First-principles data

| Formula | Symmetry | System | Method | Result |
|---|---|---|---|---|
| TlGeS2 | Pnma | F on S's site, site 4c at 0.01 0.25 0.92 | HSE06 | charge-state transition level (+/−) referenced to the VBM 1.39 eV; charge-state transition level (+/−) under the CBM 0.72 eV |
| Hf$_{3}$Mn$_{2}$Pt | No. 123 | - | r2SCAN | V$_{zz}$ at the Pt nucleus -27.3 ×10²¹ V/m²; EFG asymmetry parameter η at the Pt site 0.00 |
| Nd2Ir3Ge5 | Ibam | 193Ir Mössbauer spectrum | r2SCAN | site-averaged isomer shift δ$_{IS}$ (rel. to Ir metal) -0.07 mm/s |
| TiV$_{3}$O$_{8}$ | No. 1 | - | r2SCAN+U | rms vibrational amplitude of O in the a direction at 298 K 0.084 Å; rms vibrational amplitude of O in the b direction at 298 K 0.081 Å; u$_{rms}$ of O along c at 298 K 0.080 Å |
| La$_{2}$NiIrZn$_{4}$ | No. 38 | - | r2SCAN | magnitude of the Ir quadrupole coupling constant 737 MHz; max. NQR freq. (Ir) 401 MHz |
| HP-potassium triborate | No. 15 | electron carriers | r2SCAN + SOC | Seebeck coefficient S at room temperature and doping concentration 1e+21 cm⁻³ -21 uV/K |
| Fe6Co | R-3 | - | r2SCAN + SOC | MCA constant 0.30 MJ/m³; MCA energy 0.021 meV per magnetic atom; μ₀H_a 0.29 T; κ (magnetic hardness) 0.24; upper limit of the energy product 524 kJ/m³ |
| CaZnGe | No. 187 | holes | HSE06 + SOC | maximum power factor per unit relaxation time (PF/τ) at 900 K 7.8 ×10¹⁰ W/(m K² s) |
| SrFe$_{3}$Si$_{2}$ | No. 194 | - | r2SCAN + SOC | MCA constant 0.20 MJ/m³; MCA energy 0.043 meV per magnetic atom; μ₀H_a 0.73 T; κ (magnetic hardness) 0.72; upper limit of the energy product 100 kJ/m³ |
| FeNi$_{3}$Pd | No. 2 | - | r2SCAN + SOC | orbital moment of Fe with magnetisation in the [1 −0.78 −0.78] direction 0.057 Bohr magnetons; orbital moment of Fe with magnetisation in the [1 0.40 0.07] direction 0.054 Bohr magnetons |
| Ca$_{8}$IrAu$_{2}$ | No. 8 | 197Au Mössbauer spectrum | r2SCAN | quadrupole splitting ΔE$_{Q}$ of Au -2.10 mm/s; V$_{zz}$ at the Au nucleus -18.1 ×10²¹ V/m²; EFG asymmetry parameter η at the Au site 0.77 |
| Rb$_{2}$MnBrCl$_{5}$ | No. 107 | - | r2SCAN + SOC | MCA constant -0.066 MJ/m³; MCA energy -0.099 meV per magnetic atom |